Computed values

PBE gives a sheet of NbSe2 (+2.4% biaxial strain in its plane) an electron work function of 5.60 eV.
PBE+D3(BJ) gives a sheet of SnGeBi4Se8 (remark: doubtful) an electron work function of 5.66 eV.
PBEsol+SOC gives a 2D sheet of Mo3TiSe4Te4 (remark: doubtful) an electron work function of 5.32 eV.
PBE gives a 2D sheet of MoZrS4 an electron work function of 6.19 eV.
LDA predicts that a 2D sheet of TiZrVS6 has an electron work function of 6.08 eV.
PBE gives a 2D sheet of WTe2 an electron work function of 4.28 eV.
PBE gives a sheet of VSn2PtS8 (-0.8% biaxial strain in its plane) an electron work function of 5.89 eV.
r2SCAN predicts that a 2D sheet of Nb2CS2 has an electron work function of 5.69 eV.